| compound | case | method | remark | energy of the transition state relative to the neutral dangling bond alone and HF in the gas [eV] |
|---|---|---|---|---|
| Si dangling bond with mixed back-bonding (two O, one Si) near SiO2-covered Si(110) | 1.4 Å into the amorphous SiO2 from interface 1, total charge 0, reaction: Si• + HF → Si-F + H | r2SCAN+rVV10 | one path at one site in one model; the released atom ends up bonded, not free; more than one step, with one saddle converged; not checked against measurements | -0.15 |